Simulation summary

(101)-oriented α-cristobalite SiO2 with a single-silanol surface concentration of 4.9 × 10¹⁴ cm⁻², N atom (in C4H11N2Sb; bonded to 2 C and Sb) of the adsorbed product of the step O-Sb(NMe2)2* + H → O-Sb(NMe2)(NMeCH2)* + H2 (earlier: Sb(NMe2)3 binds at O-H and loses NMe2 as HNMe2), coverage 0.61 per nm² | PBEsol ΔSCF on r²SCAN+rVV10 geometries (remark: its lab check passed, but had no case like this; the product may have lower forms; less sure, as electrons probably drifted into a level that the hole pulls down) | N 1s core ionization energy (relative to the vacuum level of the surface with no adsorbate, calibrated using one experimental peak) 404.90 eV
OH-terminated amorphous Ta2O5 (4.7 OH nm⁻²), N atom (in C4H14N2OZr; bonded to 2 C and Zr; accepting an H bond from O) of the adsorbed product of the step O-Zr(NMe2)3* + H2O → O-Zr(NMe2)2(OH)* + HNMe2 (earlier: Zr(NMe2)4 binds at O-H and loses NMe2 as HNMe2), coverage 0.79 per nm² | PBEsol ΔSCF on r²SCAN+rVV10 geometries (remark: its lab check passed, but had no case like this; one small patch, and a learned potential made the glass; the surface is metastable, as it has a lower form; one NMe2 had taken a further hydrogen beforehand, which the equation doesn't show; the product may have lower forms) | N 1s core ionization energy (relative to the vacuum level of the surface with no adsorbate, calibrated using one experimental peak) 403.12 eV
OH-terminated m-ZrO2(001) (7.5 bridging OH nm⁻²), N atom (in C6H16HfN2; bonded to 2 C and Hf, and to Zr of the surface) of the adsorbed product of the step O-H* + O-Hf(NEtMe)3* → (O)2Hf(NEtMe)2* + HNEtMe (earlier: Hf(NEtMe)4 binds at O-H and loses NEtMe as HNEtMe), coverage 0.93 per nm² | r²SCAN ΔSCF on r²SCAN+rVV10 geometries (remark: its lab check passed, but had no case like this; the product may have lower forms) | N 1s core ionization energy (relative to the vacuum level of the surface with no adsorbate, calibrated using one experimental peak) 402.67 eV
OH-terminated m-HfO2(001) (7.6 bridging OH nm⁻²), N atom (in C11H24N3Zr; bonded to 2 C and Zr) of reacted ZrCp(NMe2)3 (turned into C11H24N3Zr (with H from the slab, on Hf and O)), coverage 0.95 per nm² | PBEsol ΔSCF on r²SCAN+rVV10 geometries (remark: its lab check passed, but had no case like this; other products may be lower) | N 1s core ionization energy (relative to the vacuum level of the surface with no adsorbate, calibrated using one experimental peak) 402.76 eV